Simulation summary

A neutral Ni antisite on the Sc site in orthorhombic Ni1 Pd1 Pt1 Sc1 (space group Pmmm) (32 atoms per supercell) was studied in DFT (r2SCAN), where its DOS near EF (about ±0.4 eV) equals 0.632 states/eV per atom, its spin polarisation in the vicinity of the Fermi level equals -54.78 %, its net spin magnetisation per cell equals 6.875 μ_B and its largest local magnetic moment (spin contribution) equals 1.195 μ_B.
Within TM, orthorhombic Co3 Mo1 Si3 Ti2 (space group Amm2) is found to have a DOS near EF (about ±0.4 eV) of 0.762 states/eV per atom.
Within HISS, orthorhombic Ge2 Rh5 Si1 (space group Pbam) is found to have a DOS near EF (about ±0.4 eV) of 0.363 states/eV per atom.
P replacing N in cubic Ga2 N1 Ti3 (space group P4_132) (on 1 of 4 sublattice sites) was studied in DFT (r2SCAN), where its DOS near EF (about ±0.4 eV) equals 0.639 states/eV per atom.